## CuAu-ordered GaSb₀.₅As₀.₅ (P4̄m2)
LDA results
isotropic shear modulus μ (Hill approximation): 37.44 GPa
Young's modulus (Voigt–Reuss–Hill average): 93.88 GPa
energy relative to the composition-weighted average of GaSb and GaAs in their F4̄3m forms: 32.07 meV atom⁻¹
ν_VRH: 0.254
polycrystalline longitudinal elastic wave velocity v_l: 4.500 km s⁻¹
v_t (polycrystal): 2.584 km s⁻¹

## aluminium phosphide (AlP) (Imm2), point defect P_Al⁰, biaxially strained by +0.8% in the (110) plane, cell of 32 atoms
GGA-PBE results
average outward displacement of the defect's nearest neighbors: 0.045 angstrom
largest displacement of a host atom: 0.075 angstrom

## ordered Hf₀.₂₅Zr₀.₅Ti₀.₂₅O₂ (I4̄), point defect Bi_Hf, 1 out of 4
LDA results
total magnetic moment per cell: 1 μB
maximum spin magnetic moment on a single atom: 0.119 μB

## (111) AuCu3-type In₃Sc surface, 5.1 Å thin film
LDA results
remark: doubtful
density of states N(E) averaged over approximately E_F ± 0.2 eV: 0.990 states/eV per atom

## ordered AlP₀.₅Sb₀.₅ (P3m1), point defect Sb_P⁰, 36-atom cell, μ_i = μ_i(pure element)
GGA-PBEsol results
defect formation energy: 0.70 eV

## Ga4PAsSb2 (Cm), (010) surface, 4.1 Å film
PET-OMat-S (machine-learned potential) results
γ_surf: 0.39 J m-2

## Fe₂BiLaO₆ (R3), point defect Co_Fe (site 1 of 2), 1 out of 6
GGA-PBE results
lattice parameter a: 5.610 angstrom
cell parameter along the c axis: 13.72 angstrom
average distance from the dopant site to its 6 nearest neighbors: 2.047 angstrom
change in average atomic volume: -0.794 %

## Al₃ZnNi₃Fe (P4mm)
GGA-PBE results
lattice parameter a: 2.923 angstrom
cell parameter along the c axis: 11.24 angstrom
density: 6.538 g/cm³
average nearest-neighbor distance: 2.483 angstrom
shortest nearest-neighbor distance: 2.467 angstrom

## (010) orthorhombic indium monosulfide surface, 10.7 Å thin film
HSE results
remark: doubtful: the k-mesh, or the interpolation on it, may be too coarse
WF: 4.23 eV

## (110) fluorite-type Ga₂Au surface, 4.4 Å thin film
PBE+D3 results
WF: 4.38 eV

## InGaSe2 (R3m), sheet, 4 layers
BLYP+D3(BJ) results
remark: doubtful
IP: 5.22 eV

## indium(I) iodide (InI) (Cmcm), isolated sheet, 2 layers thick
LDA results
IP: 5.00 eV

## MgCa₃Si₂ (Pn3̄m)
MACE-MPA-0+D3(BJ) (machine-learned potential) results
isotropic shear modulus μ (Hill approximation): 22.96 GPa
Young's modulus (Voigt–Reuss–Hill average): 58.63 GPa
maximum zone-centre vibrational frequency of the computational cell: 251.9 cm^-1
energy relative to the composition-weighted average of Mg₂Si and Ca₂Si in their Fm3̄m forms: 30.21 meV atom⁻¹
ν_VRH: 0.277
polycrystalline longitudinal elastic wave velocity v_l: 6.025 km s⁻¹

## In₆Se₅S (Cm), isolated sheet, 1 ML
r²SCAN+D3(BJ) results
IP: 6.31 eV

## (100) CoFeN surface (Pmn2₁), 7.0 Å thin film
GGA-PBE results
magnetization M: 0.69 μB/atom

## YPtGa (P-62m)
GGA-PBEsol results
density of states N(E) averaged over approximately E_F ± 0.2 eV: 0.674 states/eV per atom